DFT results

r2SCAN+rVV10 gives LaGaBi2 (P6/mmm) (remark: with most of the surface rearranged) an equilibrium crystal shape (ECS) elongation of 1, a Wulff shape flatness of 1.14, an area fraction of the dominant facet family in the Wulff shape of 38 %, a weighted surface energy of the Wulff shape of 0.847 J/m2, a ΔEf (5 nm particle) of -0.502 eV/atom and a sphericity of the equilibrium crystal shape of 0.96. r²SCAN gives Ba3GaO5 (I4/mcm, tetragonal) a maximum local moment m_max of 0.50 μB, a μ0M of 0.08 T, a Fermi-level spin polarization magnitude of 100 % and a magnetic energy difference ΔE = E_other − EFM (lowest-energy other order) of 24 meV per magnetic atom. r²SCAN predicts that Sc17Ir6VO36 (P1, triclinic) (remark: the magnetic order is undecided) has a maximum local moment m_max of 1.51 μB, a μ0M of 0.03 T and a magnetic energy difference ΔE = E_other − EFM (lowest-energy other order) of 0.0 meV per magnetic atom. r²SCAN predicts that Sr3Al5 (P63/mmc, hexagonal) has a mass density of 3.13 g/cm^3, an energy relative to competing phases of 1 meV atom⁻¹, an atomization energy per atom of 3.21 eV/atom and a DOS at EF of 0.35 per eV per atom. r²SCAN gives PtAu (01-12) (R-3m, rhombohedral) (remark: on (01−12), next to Au and Pt) a dissociation barrier of adsorbed N2 (r2SCAN) of 4.79 eV, a r2SCAN N2(g) dissociative chemisorption barrier of 4.43 eV, a r2SCAN dissociative adsorption energy of N2 (adjacent fragments) of 3.49 eV and a transition-state energy ETS for dissociative adsorption of N2 (r²SCAN) of 4.434 eV. r²SCAN gives NiIr2F9 (P321, trigonal) a {0001} Wulff area fraction of 1.2 %. r²SCAN gives CaAg2In (110) (Fm-3m, cubic) a vacuum work function of 3.24 eV. r²SCAN predicts that neutral V(O) in Sr2Hf3O8 (C2/m, monoclinic) has a vacancy-induced Δμ_tot of 0.00 μB. r2SCAN+rVV10 gives YRhO3 (210) (Pnma, orthorhombic) a surface energy of 2.31 J/m2. r2SCAN+rVV10 predicts that Tl3VSe2S2 (Fmm2, orthorhombic) has a net spin moment of 0.00 μB per atom. r²SCAN gives MgZn2N2 (P-3m1, trigonal) a K0 of 144 GPa. r²SCAN predicts that the (1-11) surface of Ag4Cu4Al8OTe15 (P1) has a surface energy of 0.35 J/m2.